| Crystal | Symmetry | Functional | Reflectance (450 nm) [%] | Reflectance (550 nm) [%] | Reflectance (633 nm) [%] | Reflectance (650 nm) [%] |
|---|---|---|---|---|---|---|
| SrPd intermetallic | P6₃/mmc, No. 194 | r2SCAN meta-GGA | 38 | 40 | 38 | 38 |